Calculated properties

NbN (Fm-3m), in biaxial tension in (100), equal strains in the plane, free along its normal by r2SCAN (remark: in r2SCAN the structure is unstable, or nearly so, even before it's strained) => strain energy E_s at biaxial strain ε = 12% 448.5 meV per atom, strain energy E_s at biaxial strain ε = 14% 561.9 meV per atom, strain energy E_s at biaxial strain ε = 16% 676.4 meV per atom, strain energy E_s at biaxial strain ε = 18% 789.4 meV per atom
fluorine incorporated in place of oxygen in an amorphous oxide of In, Ga and Zn in the atomic ratio 3:2:1, where the removed O had bonds to Ga (1.87 Å), Zn (2.04 and 2.09 Å) and In (2.10 Å) by DD-PBE0 (remark: a learned potential made the glass; not checked against measurements; one site in one model; includes a lasting rearrangement of the glass) => Fermi level, counted upwards from the conduction band minimum, at which the ion takes two electrons and parts into a neutral O vacancy and a distant ion (charge +1) 0.32 eV
4H-SiC, Cl_C–Ti_Si complex, 4H polytype, charge 0, spin 1/2, on the quasi-cubic site of C and the quasi-cubic site of Si, about Cs symmetry, nucleus: Cl with 2 Si at 2.22 to 2.24 Å and 1 Ti at 2.41 Å, part of the defect, 2.41 Å from the atom with the most spin by PBEsol on HSE06 geometries (remark: the ground state is unsure; the isotropic part lacks core polarization; in a test radical the isotropic part was over 25% off the all-electron value) => ³⁵Cl isotropic hyperfine coupling constant -2.90 MHz, anisotropic ³⁵Cl hyperfine parameter b (A∥ = a + 2b) -0.58 MHz
atomic N adsorbed on Ir(111) precovered with 1.9 (EtCp) per nm², 1.61 nm² cell by optB88-vdW//rev-vdW-DF2 (remark: the same calculation in rev-vdW-DF2 missed its lab check on clean surfaces) => E_f (vs. NH3(g), H2(g)) 0.62 eV